Relaxed structures from a DFT study of these cases:
- C on Si's site with added H near the interface of nitrided SiO2 on the polar faces of 4H-SiC
- C on Si's site near the interface of nitrided SiO2 on the polar faces of 4H-SiC

They can include metastable forms and reference structures, such as a clean host or a free molecule. Learned potentials proposed many of the starting structures, and made any amorphous part.

A periodic cell (C84H4N13O62Si121, charge -1), relaxed in HSE06:
284
Lattice="11.0972 0 0 -0.4268 11.089 0 -0.4669 -0.38 26.8402" pbc="T T T"
C 7.992 0.709 0.555
C 2.033 2.068 0.733
C 3.289 7.294 0.698
C 0.205 7.95 0.682
C 10.133 2.946 0.818
C 6.335 6.524 0.76
N 5.009 1.386 0.943
C 1.218 5.066 0.882
N 8.375 8.795 0.903
N 5.407 9.574 0.886
N 10.547 10.978 0.916
N 7.097 3.617 0.989
N 4.196 4.293 0.994
N 9.249 5.831 1.022
N 2.453 10.257 0.961
Si 9.732 1.141 1.324
Si 5.026 7.862 1.299
Si 1.994 8.556 1.338
Si 10.048 9.294 1.307
Si 7.105 10.016 1.27
Si 1.58 0.332 1.377
Si 6.685 1.911 1.364
Si 3.763 2.598 1.382
Si 0.768 3.34 1.442
Si 8.777 4.144 1.447
Si 2.948 5.524 1.444
Si 8.046 7.084 1.414
Si 4.142 10.767 1.381
Si 5.844 4.786 1.454
Si -0.159 6.257 1.478
C 9.685 1.144 3.223
C 4.994 7.784 3.209
C 1.994 8.505 3.233
C 10.127 9.248 3.215
C 7.13 10.04 3.194
C 1.58 0.389 3.26
C 6.713 1.867 3.251
C 3.716 2.603 3.272
C 0.748 3.345 3.304
C 8.832 4.099 3.309
C 5.857 4.84 3.315
C 2.885 5.575 3.307
C -0.119 6.299 3.325
C 7.978 7.067 3.285
C 4.144 10.744 3.261
Si 6.28 0.152 3.887
Si 3.29 0.881 3.901
Si 0.301 1.616 3.892
Si 8.408 2.364 3.898
Si 5.43 3.101 3.909
Si 2.456 3.841 3.923
Si 10.548 4.572 3.929
Si 7.558 5.341 3.932
Si 4.585 6.075 3.918
Si 1.592 6.797 3.915
Si 9.689 7.548 3.911
Si 6.699 8.309 3.869
Si 3.711 9.016 3.872
Si 0.724 9.748 3.878
Si 8.839 10.497 3.852
C 6.279 0.153 5.782
C 3.294 0.888 5.787
C 0.301 1.622 5.776
C 8.412 2.367 5.784
C 5.436 3.11 5.792
C 2.449 3.849 5.801
C 10.548 4.583 5.802
C 7.557 5.34 5.808
C 4.581 6.078 5.8
C 1.588 6.803 5.799
C 9.687 7.55 5.792
C 6.695 8.297 5.773
C 3.713 9.017 5.774
C 0.729 9.748 5.768
C 8.837 10.493 5.752
Si 1.583 0.384 6.392
Si 9.69 1.125 6.39
Si 6.709 1.875 6.42
Si 3.731 2.616 6.413
Si 0.736 3.351 6.407
Si 8.833 4.1 6.41
Si 5.853 4.84 6.43
Si 2.876 5.579 6.421
Si -0.129 6.317 6.41
Si 7.979 7.065 6.424
Si 4.995 7.799 6.425
Si 2.009 8.526 6.42
Si 10.118 9.271 6.406
Si 7.131 10.014 6.408
Si 4.146 10.744 6.412
C 1.587 0.383 8.261
C 9.688 1.124 8.26
C 6.707 1.882 8.303
C 3.738 2.625 8.283
C 0.735 3.357 8.28
C 8.826 4.109 8.277
C 5.848 4.843 8.316
C 2.878 5.583 8.295
C -0.135 6.325 8.279
C 7.981 7.064 8.312
C 4.993 7.796 8.313
C 2.007 8.527 8.307
C 10.12 9.277 8.289
C 7.129 10.012 8.296
C 4.146 10.745 8.3
Si -0.117 -0.087 8.915
Si 7.988 0.648 8.931
Si 4.998 1.384 8.937
Si 2.036 2.1 8.87
Si 10.092 2.857 8.86
Si 7.131 3.613 8.94
Si 1.163 5.117 8.891
Si 9.268 5.825 8.938
Si 0.292 8.038 8.939
Si 8.416 8.792 8.937
Si 2.436 10.252 8.935
Si 4.143 4.349 8.956
Si 6.273 6.569 8.958
Si 3.286 7.301 8.963
Si 5.424 9.514 8.95
C 2.047 2.094 10.716
C 10.084 2.857 10.704
C 1.162 5.131 10.747
C -0.11 -0.074 10.799
C 7.99 0.655 10.82
C 4.991 1.387 10.826
C 7.136 3.621 10.828
C 9.271 5.824 10.835
C 0.277 8.033 10.829
C 8.422 8.803 10.822
C 5.421 9.506 10.846
C 2.432 10.249 10.823
C 4.142 4.356 10.861
C 6.276 6.575 10.854
C 3.273 7.3 10.868
Si 0.734 3.354 11.132
Si 1.595 0.413 11.447
Si 9.714 1.161 11.423
Si 6.7 1.893 11.435
Si 8.867 4.085 11.44
Si 3.696 2.62 11.454
Si 5.862 4.848 11.486
Si 2.835 5.574 11.504
Si -0.121 6.301 11.497
Si 8.001 7.082 11.452
Si 4.976 7.781 11.514
Si 1.967 8.534 11.476
Si 10.133 9.304 11.455
Si 7.133 10.02 11.455
Si 4.139 10.741 11.456
C 0.741 3.326 12.853
C 9.732 1.192 13.316
C 6.685 1.903 13.299
C 8.031 7.121 13.316
C 1.832 8.652 13.347
C 10.287 9.383 13.347
C 7.157 10.028 13.335
C 4.149 10.725 13.342
C 1.571 0.296 13.367
C 3.661 2.616 13.356
C 8.904 4.068 13.352
C 5.901 4.86 13.394
C 2.799 5.565 13.439
C -0.129 6.263 13.443
C 4.927 7.764 13.435
C 0.719 9.829 13.714
Si 6.275 0.171 13.93
Si 0.379 1.802 13.852
Si 8.41 2.373 13.92
Si 2.203 3.76 13.878
Si -0.366 4.38 13.898
Si 7.678 5.373 13.918
Si 8.886 10.568 13.947
Si 3.302 0.858 13.974
Si 5.411 3.139 13.978
Si 9.753 7.656 14.004
Si 6.694 8.3 13.975
Si 3.595 9.033 13.964
Si 4.534 5.991 14.065
Si 1.52 6.827 14.123
H 0.721 9.837 14.808
C 0.747 3.265 15.16
O 7.957 5.489 15.523
H 6.715 8.301 15.454
O 3.638 0.965 15.592
O 8.387 2.195 15.557
O 3.406 8.954 15.577
O 8.584 10.758 15.573
N 6.315 0.412 15.668
N 5.363 3.098 15.733
O 4.529 5.661 15.697
N 9.596 7.791 15.723
N 1.57 6.827 15.897
Si 7.938 0.75 16.179
H 0.734 3.225 16.247
Si 5.055 1.452 16.257
Si 9.031 6.316 16.419
Si 2.111 8.461 16.464
N 0.813 9.489 16.517
O 10.361 5.352 16.622
Si 4.988 4.475 16.728
Si -0.566 8.707 16.948
Si 0.587 6.167 17.189
O 6.095 5.143 17.716
O 8.233 6.694 17.744
O 7.923 0.836 17.762
O 3.896 3.88 17.817
O 4.925 1.492 17.875
O -0.133 7.434 17.913
O 2.81 8.143 17.9
O 9.578 9.479 18.039
Si 6.885 6.302 18.513
O 1.163 5.515 18.602
Si 3.968 2.522 18.712
O 5.988 7.638 18.707
O 0.294 0.489 18.805
O 2.514 1.849 18.87
Si 7.624 0.377 19.269
O 2.12 10.277 19.348
O 6.074 10.292 19.331
Si 9.967 10.393 19.292
Si 2.548 8.716 19.369
Si 1.753 0.585 19.492
Si 5.578 8.793 19.762
O 9.023 -0.118 19.866
O 7.434 5.754 19.927
Si 0.678 6.301 19.984
O 7.323 1.722 20.115
O 1.463 7.743 20.098
O 4.002 8.726 20.088
O 4.541 2.737 20.203
O 10.144 6.119 20.151
O -0.423 9.764 20.652
Si 8.791 5.46 20.753
O 8.887 3.833 20.877
O 1.484 0.78 21.1
O 6.305 8.418 21.151
Si 7.848 2.673 21.324
O 1.184 5.601 21.383
Si 5.068 2.584 21.715
Si 0.222 10.682 21.838
O 6.479 3.366 21.869
O 5.4 1.057 22.165
O 8.546 6.08 22.222
O 7.709 10.332 22.205
O 8.545 1.796 22.499
Si 6.658 9.165 22.516
O 3.94 3.101 22.736
O 10.571 0.174 22.771
O 1.242 9.918 22.843
Si 8.999 0.329 23.007
Si 1.276 5.757 22.976
O 5.367 9.807 23.236
O 2.324 6.895 23.447
Si 5.298 0.215 23.538
Si 7.723 6.553 23.501
O 7.316 8.1 23.491
O 1.81 4.359 23.563
O 6.396 5.649 23.695
O -0.104 6.112 23.736
O 3.75 0.169 23.919
Si 3.166 3.647 24.028
Si 2.037 10.34 24.188
O 8.66 0.026 24.583
O 4.571 7.289 24.661
O 6.166 0.851 24.773
O 4.187 4.656 24.773
Si 5.279 5.84 24.83
O 8.635 6.486 24.815
Si 2.976 7.495 24.784
O 2.544 9.022 24.947
O 2.646 2.522 25.069
Si 10.133 6.039 25.099
O 1.527 0.124 25.167
O -0.048 2.149 25.236
O 8.281 2.372 25.367
Si 7.621 0.866 25.513
O 10.01 4.462 25.49
Si 1.431 1.648 25.698
Si 9.745 2.908 25.841
O 2.55 6.69 26.137
O -0.298 7.142 26.129
O 6.086 5.87 26.222
H 0.795 4.691 26.634

A periodic cell (C84H4N13O62Si121, charge +3), relaxed in HSE06:
284
Lattice="11.0972 0 0 -0.4268 11.089 0 -0.4669 -0.38 26.8402" pbc="T T T"
C 7.988 0.696 0.568
C 2.033 2.058 0.731
C 3.291 7.29 0.711
C 0.207 7.942 0.701
C 10.131 2.935 0.822
C 6.341 6.514 0.768
C 1.216 5.055 0.888
N 8.376 8.783 0.917
N 5.408 9.562 0.897
N 10.546 10.966 0.924
N 5.009 1.372 0.955
N 7.098 3.603 1.001
N 4.197 4.28 1.002
N 9.25 5.821 1.039
N 2.453 10.245 0.968
Si 9.732 1.13 1.323
Si 5.03 7.851 1.302
Si 1.994 8.546 1.347
Si 10.048 9.284 1.31
Si 7.105 10.003 1.272
Si 1.58 0.32 1.37
Si 6.684 1.897 1.369
Si 3.762 2.584 1.378
Si 0.768 3.327 1.438
Si 8.778 4.131 1.449
Si 2.949 5.513 1.439
Si 8.049 7.074 1.421
Si 4.142 10.753 1.38
Si 5.846 4.774 1.451
Si -0.158 6.245 1.484
C 9.686 1.128 3.232
C 4.996 7.769 3.221
C 1.995 8.492 3.248
C 10.128 9.234 3.229
C 7.131 10.024 3.207
C 1.581 0.374 3.267
C 6.713 1.851 3.264
C 3.716 2.587 3.28
C 0.749 3.328 3.311
C 8.833 4.082 3.321
C 5.859 4.825 3.324
C 2.885 5.56 3.313
C -0.118 6.282 3.34
C 7.98 7.053 3.301
C 4.145 10.728 3.272
Si 8.839 10.481 3.85
Si 6.279 0.134 3.886
Si 3.29 0.864 3.895
Si 0.302 1.598 3.886
Si 8.41 2.347 3.895
Si 5.431 3.084 3.902
Si 2.457 3.825 3.915
Si 10.549 4.554 3.925
Si 7.56 5.325 3.928
Si 4.586 6.059 3.911
Si 1.593 6.782 3.911
Si 9.691 7.534 3.91
Si 6.7 8.294 3.868
Si 3.712 9.001 3.869
Si 0.724 9.734 3.875
C 6.28 0.131 5.798
C 3.294 0.867 5.799
C 0.302 1.6 5.788
C 8.415 2.344 5.796
C 5.439 3.088 5.799
C 2.45 3.829 5.811
C 10.55 4.562 5.813
C 7.561 5.321 5.818
C 4.582 6.059 5.809
C 1.589 6.785 5.811
C 9.689 7.531 5.806
C 6.696 8.277 5.788
C 3.713 8.998 5.786
C 0.729 9.729 5.782
C 8.838 10.473 5.766
Si 1.584 0.362 6.382
Si 9.691 1.102 6.383
Si 6.711 1.853 6.409
Si 3.735 2.595 6.394
Si 0.737 3.328 6.391
Si 8.834 4.077 6.397
Si 5.856 4.819 6.412
Si 2.877 5.559 6.406
Si -0.127 6.296 6.396
Si 7.98 7.047 6.414
Si 4.995 7.78 6.414
Si 2.01 8.508 6.408
Si 10.119 9.252 6.397
Si 7.133 9.991 6.403
Si 4.146 10.722 6.404
C 1.588 0.358 8.281
C 9.692 1.095 8.278
C 6.711 1.855 8.315
C 3.744 2.601 8.287
C 0.735 3.331 8.294
C 8.828 4.081 8.285
C 5.853 4.819 8.315
C 2.878 5.561 8.308
C -0.134 6.299 8.291
C 7.984 7.043 8.327
C 4.991 7.775 8.325
C 2.006 8.507 8.323
C 10.123 9.253 8.307
C 7.134 9.986 8.318
C 4.146 10.721 8.32
Si 2.045 2.078 8.838
Si 10.089 2.826 8.847
Si -0.116 -0.115 8.908
Si 7.99 0.621 8.925
Si 5.004 1.361 8.922
Si 7.131 3.586 8.922
Si 4.151 4.326 8.925
Si 1.163 5.086 8.866
Si 9.265 5.796 8.915
Si 6.272 6.544 8.932
Si 3.285 7.283 8.945
Si 0.293 8.013 8.918
Si 8.424 8.769 8.937
Si 5.429 9.491 8.941
Si 2.437 10.228 8.928
C 2.064 2.091 10.711
C 10.086 2.819 10.713
C -0.102 -0.108 10.839
C 7.994 0.625 10.84
C 4.995 1.363 10.835
C 7.137 3.591 10.833
C 4.153 4.336 10.848
C 1.162 5.099 10.758
C 9.266 5.788 10.835
C 6.27 6.547 10.841
C 0.28 7.995 10.841
C 3.264 7.284 10.887
C 8.445 8.777 10.865
C 5.427 9.483 10.862
C 2.426 10.226 10.869
Si 0.728 3.311 11.096
Si 1.597 0.411 11.405
Si 9.711 1.127 11.416
Si 6.704 1.866 11.429
Si 3.72 2.61 11.427
Si 8.862 4.049 11.417
Si -0.133 6.261 11.448
Si 7.986 7.041 11.412
Si 4.149 10.725 11.443
Si 5.869 4.823 11.459
Si 2.849 5.54 11.452
Si 4.982 7.755 11.48
Si 1.948 8.505 11.459
Si 10.168 9.262 11.465
Si 7.141 9.994 11.457
C 0.761 3.368 12.836
C 1.686 0.8 13.295
C 9.748 1.146 13.336
C 6.687 1.868 13.309
C 3.702 2.649 13.35
C 7.978 7.047 13.283
C 8.901 4.026 13.35
C 5.903 4.832 13.392
C 2.832 5.503 13.409
C 4.924 7.73 13.415
C 1.798 8.515 13.419
C 7.17 9.989 13.361
C 4.139 10.701 13.352
C -0.149 6.222 13.453
C 10.323 9.261 13.454
Si 0.306 1.876 13.914
Si 8.402 2.334 13.926
Si 2.224 3.735 13.87
Si -0.401 4.37 13.891
Si 7.657 5.309 13.907
Si 9.638 7.514 13.943
Si 3.64 8.998 13.927
Si 6.287 0.146 13.96
Si 3.405 0.919 14.003
Si 5.454 3.126 14
Si 4.559 5.958 14.041
Si 1.548 6.674 13.994
Si 6.684 8.26 13.974
Si 8.875 10.533 13.999
C 0.574 9.106 14.12
C 0.724 3.321 15.162
O 7.925 5.415 15.524
H 6.685 8.224 15.453
N 0.653 9.163 15.484
O 3.65 0.975 15.619
O 8.411 2.168 15.559
N 9.414 7.745 15.638
O 3.475 8.915 15.551
O 8.584 10.728 15.615
N 6.31 0.407 15.695
O 4.44 5.643 15.694
N 5.386 3.105 15.752
N 1.76 6.678 15.923
H 2.652 6.166 16.042
Si 7.931 0.75 16.218
H 0.697 3.258 16.248
Si 5.07 1.468 16.313
Si 2.127 8.452 16.273
Si 8.92 6.29 16.431
Si 10.37 8.758 16.62
O 10.326 5.437 16.675
Si 5.015 4.483 16.751
Si 0.531 6.202 17.262
O 0.056 7.704 17.568
O 6.121 5.218 17.67
O 9.952 9.791 17.743
O 7.896 0.885 17.782
O 3.923 3.936 17.842
O 8.215 6.777 17.755
O 2.419 8.663 17.785
O 4.875 1.524 17.91
O 1.128 5.666 18.645
Si 6.864 6.36 18.552
O 5.957 7.685 18.694
Si 3.994 2.597 18.792
O 0.259 0.735 18.869
O 2.496 2.045 18.998
Si 10.044 10.508 19.218
Si 7.613 0.348 19.282
O 5.978 10.35 19.291
Si 2.405 8.944 19.388
O 2.062 10.51 19.473
Si 1.688 0.827 19.648
Si 5.504 8.852 19.738
O 8.539 10.678 19.67
O 7.439 5.792 19.928
O 3.904 8.75 19.898
O 1.37 7.871 20.026
O 10.125 6.218 20.107
Si 0.654 6.4 20.095
O 7.485 1.683 20.158
O 4.652 2.795 20.23
O -0.356 9.867 20.556
O 8.943 3.874 20.842
Si 8.798 5.495 20.771
O 6.155 8.487 21.148
O 1.357 0.946 21.229
Si 7.948 2.689 21.356
O 1.194 5.708 21.429
Si 5.15 2.619 21.768
O 6.575 3.38 21.878
Si 0.201 10.71 21.868
O 7.596 10.434 22.128
O 5.461 1.083 22.182
O 8.572 6.106 22.227
O 8.674 1.832 22.517
Si 6.602 9.223 22.506
O 10.502 0.01 22.806
O 4.009 3.137 22.759
O 1.28 9.941 22.788
Si 8.951 0.315 23.021
Si 1.303 5.789 23.048
O 5.337 9.83 23.289
O 7.362 8.159 23.399
O 1.854 4.369 23.53
Si 7.735 6.608 23.5
O 2.346 6.933 23.476
Si 5.289 0.253 23.566
O 6.403 5.713 23.686
O -0.093 6.11 23.769
O 3.726 0.236 23.869
Si 3.201 3.667 24.048
Si 2.044 10.375 24.165
O 8.575 -0.013 24.57
O 4.596 7.326 24.702
O 6.127 0.888 24.814
O 4.203 4.691 24.791
Si 5.299 5.871 24.845
O 8.643 6.554 24.811
Si 3.004 7.542 24.812
O 2.574 9.073 24.931
O 1.511 0.146 25.127
O 2.656 2.546 25.077
Si 10.119 6.049 25.124
O -0.042 2.178 25.231
O 8.285 2.347 25.368
Si 7.593 0.861 25.534
O 9.962 4.473 25.496
Si 1.433 1.664 25.689
Si 9.738 2.91 25.841
O 2.546 6.731 26.148
O 6.116 5.873 26.232
O -0.295 7.134 26.154
H 0.786 4.681 26.638
